When a Zn atom (with a share of the trapped electrons; neighbours O at 1.95, 1.97 and 2.07 Å; nearest metal Zn at 2.48 Å; 1.73 Å from the defect) at an O vacancy (charge 0; the missing O was bonded to 4 Zn; nearest metals Zn at 1.4 Å, Zn at 1.4 Å, Zn at 1.7 Å, Zn at 3.1 Å and Zn at 3.4 Å) in amorphous Ga-Zn oxide (Ga:Zn = 1:2) is calculated with r2SCAN (remark: such values missed their lab check; a learned potential made the glass), the nuclear quadrupole coupling constant C_Q of ⁶⁷Zn is 24.3 MHz and the quadrupolar asymmetry parameter η<sub>Q</sub> is 0.06.
When a Zn atom (bonded to 4 O; 2.10 Å from the defect) at an O vacancy (charge +2; the missing O was bonded to 2 In and 1 Zn; nearest metals Zn at 2.1 Å, In at 2.4 Å, In at 2.8 Å, Zn at 3.1 Å and Zn at 3.1 Å) in amorphous In-Ga-Zn oxide (In:Ga:Zn = 2:1:3) is calculated with r2SCAN (remark: such values missed their lab check; a learned potential made the glass; includes a lasting rearrangement of the glass), the nuclear quadrupole coupling constant C_Q of ⁶⁷Zn is -14.2 MHz and the quadrupolar asymmetry parameter η<sub>Q</sub> is 0.86.
When a Zn atom (bonded to 5 O at 2.01 to 2.38 Å) in Ga-Zn-O in the amorphous phase (Ga:Zn at. ratio 5:1) (pristine, quenched model 6) is calculated with LAK on r2SCAN geometries (remark: such values missed their lab check; a learned potential made the glass), the nuclear quadrupole coupling constant C_Q of ⁶⁷Zn is 18.9 MHz.
When a Zn atom (bonded to 4 O; 3.62 Å from the defect) at an O vacancy (charge 0; the missing O was bonded to 2 In and 2 Zn; nearest metals In at 1.5 Å, In at 2.0 Å, Zn at 2.5 Å, Zn at 2.9 Å and Zn at 3.0 Å) in amorphous In-Zn oxide (In:Zn = 1:3) is calculated with r2SCAN (remark: such values missed their lab check; a learned potential made the glass; includes a lasting rearrangement of the glass), the nuclear quadrupole coupling constant C_Q of ⁶⁷Zn is -11.2 MHz and the quadrupolar asymmetry parameter η<sub>Q</sub> is 0.65.
When a Zn atom (bonded to 4 O; to 5 O without the defect; 2.71 Å from the defect) at an O vacancy holding one H (charge +1; as H on metal; the missing O was bonded to 2 Ga and 1 Zn; nearest metals Ga at 1.7 Å, Ga at 2.2 Å, Zn at 2.7 Å, Ga at 2.9 Å and Ga at 3.5 Å) in amorphous In-Ga-Zn oxide (In:Ga:Zn = 1:4:1) is calculated with r2SCAN (remark: such values missed their lab check; a learned potential made the glass), the nuclear quadrupole coupling constant C_Q of ⁶⁷Zn is 26.5 MHz and the quadrupolar asymmetry parameter η<sub>Q</sub> is 0.57.
We ran LAK on r2SCAN geometries on a Zn atom (bonded to 4 O; to 5 O without the defect; 2.26 Å from the defect) at interstitial H (charge -1; as a hydroxyl; nearest metals Zn at 2.3 Å, Zn at 2.3 Å, Zn at 2.4 Å, Zn at 2.6 Å and Zn at 2.9 Å) in Ga-Zn-O in the amorphous phase (Ga:Zn at. ratio 1:5) (remark: such values missed their lab check; a learned potential made the glass; it may ionize in a larger cell; metals trap two of the electrons, and in HSE06 such forms are almost never as stable as charge +1; includes a lasting rearrangement of the glass) and found that its nuclear quadrupole coupling constant C_Q of ⁶⁷Zn is 20.7 MHz.
We ran HSE06 on r2SCAN geometries on a Zn atom (bonded to 4 O; 3.43 Å from the defect) at an O vacancy holding one H (charge -1; as H on metal; the missing O was bonded to 3 In and 1 Zn; nearest metals In at 2.2 Å, In at 2.2 Å, Zn at 2.3 Å, In at 2.3 Å and In at 3.1 Å) in In-Zn-O in the amorphous phase (In:Zn at. ratio 1:2) (remark: such values missed their lab check; a learned potential made the glass; it may ionize in a larger cell; metals trap two of the electrons, and in HSE06 such forms are almost never as stable as charge +1) and found that its nuclear quadrupole coupling constant C_Q of ⁶⁷Zn is -26.8 MHz.
We ran LAK on r2SCAN geometries on a Zn atom (bonded to 4 O at 1.96 to 2.02 Å) in amorphous In-Zn oxide (In:Zn = 1:5) (defect-free, quenched sample 6) (remark: such values missed their lab check; a learned potential made the glass) and found that its nuclear quadrupole coupling constant C_Q of ⁶⁷Zn is -12.7 MHz.
When a Zn atom (bonded to 4 O; 3.94 Å from the defect) at an O vacancy (charge +2; the missing O was bonded to 2 In and 1 Ga; nearest metals In at 2.5 Å, Ga at 2.6 Å, In at 2.6 Å, In at 3.2 Å and In at 3.5 Å) in non-crystalline In–Ga–Zn oxide with [In]:[Ga]:[Zn] = 4:1:1 is calculated with HSE06 on r2SCAN geometries (remark: such values missed their lab check; a learned potential made the glass), the nuclear quadrupole coupling constant C_Q of ⁶⁷Zn is 7.9 MHz.
We ran r2SCAN on a Zn atom (bonded to 4 O; 4.00 Å from the defect) at interstitial H (charge +1; as a hydroxyl; nearest metals Zn at 2.4 Å, Zn at 2.4 Å, Zn at 2.5 Å, Ga at 2.6 Å and Zn at 2.6 Å) in non-crystalline In–Ga–Zn oxide with [In]:[Ga]:[Zn] = 1:3:6 (remark: such values missed their lab check; a learned potential made the glass) and found that its nuclear quadrupole coupling constant C_Q of ⁶⁷Zn is -14.6 MHz and its quadrupolar asymmetry parameter η<sub>Q</sub> is 0.18.
When a Zn atom (with a share of the trapped electrons; neighbours O at 2.01, 2.02 and 2.03 Å; nearest metal Zn at 2.59 Å; 4.01 Å from the defect) at interstitial H (charge -1; as a hydroxyl; nearest metals Zn at 2.3 Å, Zn at 2.5 Å, Zn at 2.5 Å, Zn at 2.6 Å and Ga at 2.9 Å) in amorphous In-Ga-Zn oxide (In:Ga:Zn = 1:1:4) is calculated with r2SCAN (remark: such values missed their lab check; a learned potential made the glass; it may ionize in a larger cell; metals trap two of the electrons, and in HSE06 such forms are almost never as stable as charge +1; includes a lasting rearrangement of the glass; the sign means little, as η is near 1), the nuclear quadrupole coupling constant C_Q of ⁶⁷Zn is 13.5 MHz and the quadrupolar asymmetry parameter η<sub>Q</sub> is 0.99.
When a Zn atom (bonded to 4 O; to 5 O without the defect; 3.42 Å from the defect) at interstitial H (charge -1; as H on metal; nearest metals Zn at 1.7 Å, Zn at 1.7 Å, Ga at 2.6 Å, Ga at 3.0 Å and Zn at 3.4 Å) in amorphous Ga-Zn oxide (Ga:Zn = 1:1) is calculated with r2SCAN (remark: such values missed their lab check; a learned potential made the glass; the structure isn't a minimum in HSE06; usually not the lowest form at this charge), the nuclear quadrupole coupling constant C_Q of ⁶⁷Zn is 25.6 MHz and the quadrupolar asymmetry parameter η<sub>Q</sub> is 0.42.
When a Zn atom (bonded to 5 O; to 4 O without the defect; 3.85 Å from the defect) at an O vacancy (charge +2; the missing O was bonded to 2 Ga and 2 Zn; nearest metals Ga at 1.7 Å, Zn at 2.1 Å, Ga at 2.5 Å, Zn at 2.7 Å and Ga at 3.1 Å) in low-density a-InGaZnO<sub>4</sub> (ρ = 4.75 g/cm³) is calculated with r2SCAN (remark: such values missed their lab check; a learned potential made the glass; includes a lasting rearrangement of the glass; the sign means little, as η is near 1), the nuclear quadrupole coupling constant C_Q of ⁶⁷Zn is -18.7 MHz and the quadrupolar asymmetry parameter η<sub>Q</sub> is 0.90.
We ran r2SCAN with semicore states on a Zn atom (bonded to 4 O at 1.89 to 2.16 Å) in In-Zn-O in the amorphous phase (In:Zn at. ratio 2:1) (pristine, quenched model 6) (remark: such values missed their lab check; a learned potential made the glass) and found that its nuclear quadrupole coupling constant C_Q of ⁶⁷Zn is 23.6 MHz.
When a Zn atom (bonded to 4 O; 3.43 Å from the defect) at interstitial H (charge +1; as a hydroxyl; nearest metals Zn at 2.3 Å, In at 2.4 Å, Ga at 2.6 Å, In at 2.6 Å and Ga at 2.8 Å) in non-crystalline In–Ga–Zn oxide with [In]:[Ga]:[Zn] = 1:2:1 is calculated with HSE06 on r2SCAN geometries (remark: such values missed their lab check; a learned potential made the glass), the nuclear quadrupole coupling constant C_Q of ⁶⁷Zn is 24.5 MHz.
We ran r2SCAN on a Zn atom (bonded to 4 O; 3.17 Å from the defect) at interstitial H (charge -1; as a hydroxyl; nearest metals Zn at 2.6 Å, Zn at 2.7 Å, In at 2.7 Å, Ga at 3.0 Å and Zn at 3.2 Å) in non-crystalline In–Ga–Zn oxide with [In]:[Ga]:[Zn] = 2:1:2 (remark: such values missed their lab check; a learned potential made the glass; it may ionize in a larger cell; metals trap two of the electrons, and in HSE06 such forms are almost never as stable as charge +1; includes a lasting rearrangement of the glass) and found that its nuclear quadrupole coupling constant C_Q of ⁶⁷Zn is 20.7 MHz and its quadrupolar asymmetry parameter η<sub>Q</sub> is 0.48.
We ran r2SCAN on a Zn atom (bonded to 4 O; to 5 O without the defect; 2.21 Å from the defect) at an O vacancy (charge +2; the missing O was bonded to 3 In and 1 Zn; nearest metals In at 2.0 Å, Zn at 2.2 Å, In at 2.4 Å, In at 2.5 Å and In at 3.5 Å) in In-Zn-O in the amorphous phase (In:Zn at. ratio 1:1) (remark: such values missed their lab check; a learned potential made the glass) and found that its nuclear quadrupole coupling constant C_Q of ⁶⁷Zn is 20.9 MHz and its quadrupolar asymmetry parameter η<sub>Q</sub> is 0.40.
We ran HSE06 on r2SCAN geometries on a Zn atom (bonded to 3 O; to 4 O without the defect; 2.50 Å from the defect) at an O vacancy holding two H (charge +2; as one H on metal and a hydroxyl; the missing O was bonded to 1 Ga and 2 Zn; nearest metals Ga at 1.9 Å, Zn at 2.0 Å, Zn at 2.5 Å, Ga at 3.3 Å and Zn at 3.4 Å) in non-crystalline In–Ga–Zn oxide with [In]:[Ga]:[Zn] = 1:1:2 (remark: such values missed their lab check; a learned potential made the glass) and found that its nuclear quadrupole coupling constant C_Q of ⁶⁷Zn is 52.3 MHz.
We ran LAK on r2SCAN geometries on a Zn atom (bonded to 4 O at 1.88 to 2.08 Å) in amorphous In-Ga-Zn oxide (In:Ga:Zn = 3:2:1) (defect-free, quenched sample 7) (remark: such values missed their lab check; a learned potential made the glass) and found that its nuclear quadrupole coupling constant C_Q of ⁶⁷Zn is -24.6 MHz.